DFT results

Compound & Space group & Method & Bulk elastic modulus [GPa] \\
\hline
MgAu2Al & Fm-3m & PBEsol & 117 \\
Ba2Mg2Bi2O & P63/mmc & PBEsol & 40 \\
Hg4SSe3 & Pm & PBEsol & 53 \\
Au$_2$HgGeS$_2$Te$_2$ & No. 5 & r2SCAN & 19 \\
Ba2SrZrAl2O9 & P-3m1 & MACE-MPA-0 (machine-learned potential) & 142 \\
HfNbWAl$_9$ & No. 42 & PBEsol & 133 \\
Hf$_2$Sn$_2$Se$_3$S$_5$ & No. 8 & PET-OMat-S+D3(BJ) (machine-learned potential) & 38 \\
RbClF & No. 139 & PBEsol & 22 \\